Computed values

crystal & system & theory & remark & result \\
\hline
H-terminated Si(111) with one H per top-layer Si atom & etch step (*Si)3SiF + H2O(g) → (*Si)2SiF(OH) + *SiH (H2O breaking the Si-Si back bond), 1.15 nm^2 surface supercell & ωB97M-V//r2SCAN+rVV10 & r2SCAN+rVV10 missed its lab check on barriers & E$_a$ from the adsorbed state 1.80 eV; transition-state energy vs. reactants at infinite separation 1.59 eV; activation energy of the reverse reaction 1.90 eV \\
amorphous Si3N4 with 4.3 NH2 and 4.3 NH per nm² & reaction N-H* + Ru(EtCp)(dmpd) → N-Ru(EtCp)* + Hdmpd (Ru(EtCp)(dmpd) = (2,4-dimethylpentadienyl)(ethylcyclopentadienyl)ruthenium) at a full inhibitor layer of butanal (bound by butanal → C4H8O*; 0.9 per nm²), 1.16 nm² cell & rev-vdW-DF2//r2SCAN+rVV10 & not checked against measurements; crowded by its periodic images; from a constrained structure, not a true saddle; its edge-sharing tetrahedra may be unusually reactive; one patch of a glass that a learned potential made; the slab has a lower form & activation barrier relative to the adsorbed state 1.51 eV \\
otherwise bare Si$_{0.75}$Ge$_{0.25}$(001)-2×1 surface, biaxially strained by −1.0% to match the in-plane lattice of Si & reaction Cl* + H* → HCl(g) (recombinative desorption) at neighbouring atoms of two dimers in one row (Si-Cl and Ge-H), periodic surface cell, 2.36 nm² & r2SCAN+rVV10 & this method missed its lab check on barriers; no saddle was found; one random arrangement of the alloy & ΔE‡ 2.19 eV \\
bare ruthenium(0001) & reaction CCTBA → Co2(CO)5(C6H10)* + CO* (CCTBA = dicobalt hexacarbonyl tert-butylacetylene), simulation cell cross-section 1.01 nm² & rev-vdW-DF2//r2SCAN+rVV10 & r2SCAN+rVV10 missed its lab check on barriers; a lower path may exist; the adsorbed molecule has a nearly broken bond & activation barrier relative to the adsorbed state 0.41 eV \\
TiN (100), bare & reaction [C5H7O2]* + Ru(chd)(CO)3 → [C5H7O2]Ru(chd)(CO)2* + CO (Ru(chd)(CO)3 = tricarbonyl(1,3-cyclohexadiene)ruthenium) at a full inhibitor layer of acetylacetone (enol) (bound by Hacac → C5H7O2* + ½ H2; 3.4 per nm²), less one molecule per cell,, simulation cell cross-section 1.78 nm² & r2SCAN+rVV10 & not checked against measurements; from a constrained structure, not a true saddle; its electronic state is in doubt & activation barrier relative to the adsorbed state 2.45 eV \\
Ge(100)-(2×1), with one H on each dimer atom & reaction Ge-H* + SiMe3(NMe2) → Ge-NMe2* + SiHMe3 (SiMe3(NMe2) = (dimethylamino)trimethylsilane), 1.28 nm² cell & r2SCAN+rVV10 & this method missed its lab check on barriers & activation barrier relative to the adsorbed state 1.53 eV; E$_{TS}$ − E(separated reactants) 1.07 eV \\
Cu$_2$O(100) model of the Cu native oxide, with 5.6 bridging OH sites per nm² & reaction O-H* + RuO4 → O-RuO3(OH)*, simulation cell cross-section 1.43 nm² & r2SCAN+rVV10 & this method missed its lab check on barriers; a lower path may exist; a structure isn't fully relaxed; an electron probably moves on adsorption; the path was followed in a higher electronic state & activation barrier relative to the adsorbed state 1.00 eV \\
bare Mo(110) & reaction [C5H7O2]* + MoO2Cl2 → Cl* + [C5H7O2]MoO2Cl* at a full inhibitor layer of acetylacetone (enol) (bound by Hacac → C5H7O2* + ½ H2; 3.3 per nm²), 1.54 nm² cell & optB88-vdW//r2SCAN+rVV10 & not checked against measurements; an unconfirmed saddle; the adsorbed precursor is ionized, so this holds only at about one per cell & activation barrier relative to the adsorbed state 1.53 eV \\
amorphous SiO2 with 4.1 OH per nm² & etch step (*O)3SiF + H2O(g) → (*O)2SiF(OH) + *OH (H2O breaking the Si-O back bond), at a site where one Si atom starts bonded to F at 1.59, O at 1.60, O at 1.63, O at 1.63 Å, 1.45 nm² cell & ωB97M-V//r2SCAN+rVV10 with a CCSD(T) cluster correction & r2SCAN+rVV10 missed its lab check on barriers; one patch of a glass that a learned potential made; one site of one small amorphous model; the reference surface relaxed to a lower form; the surface is metastable, as it has a lower form & E$_a$ from the adsorbed state 1.61 eV; transition-state energy vs. reactants at infinite separation 0.89 eV; activation energy of the reverse reaction 2.02 eV \\
4H-SiC(0001), with one H on each top Si atom & etch step (*C)3SiH + H2O(g) → (*C)3Si(OH) + H2(g) (H2O replacing H), 0.98 nm² cell & HSE06-D3(BJ)//r2SCAN+rVV10 with a ωB97M-V cluster correction & r2SCAN+rVV10 missed its lab check on barriers; on the hexagonally stacked one of this polytype's two terraces & E$_a$ (from the adsorbed state) 1.71 eV; relative TS energy (separated reactants = 0) 1.60 eV; backward activation energy E$_a$,b (adsorbed products as reference) 2.55 eV \\
amorphous Si$_2$N$_2$O substrate exposing 1.7 NH$_2$, 3.4 OH and 3.4 NH sites per square nanometer & reaction Ge2H6 → Ge2H5* + H* (with the H going to the surface's N or O, opening one of the surface's Si-N bonds), simulation cell cross-section 1.18 nm² & optB88-vdW//r2SCAN+rVV10 & r2SCAN+rVV10 missed its lab check on barriers; an unconfirmed saddle; its edge-sharing tetrahedra may be unusually reactive; one patch of a glass that a learned potential made; the saddle may be that of another motion; the slab has a lower form & activation barrier relative to the adsorbed state 1.58 eV; E$_{TS}$ − E(separated reactants) 1.01 eV \\
amorphous Ta2O5 with 4.7 OH per nm² & reaction C4H12NOSi* + H2 → C4H13NOSi + H* at a full inhibitor layer of bis(dimethylamino)dimethylsilane (bound by SiMe2(NMe2)2 + H* → SiC4H12N* + C2H7N; 3.1 per nm²), 1.27 nm² cell & HSE06-D3(BJ)//r2SCAN+rVV10 & r2SCAN+rVV10 missed its lab check on layers' densities and losses; an unconfirmed saddle; one patch of a glass that a learned potential made; the slab has a lower form & activation barrier relative to the adsorbed state 1.56 eV; E$_{TS}$ − E(separated reactants) 1.51 eV \\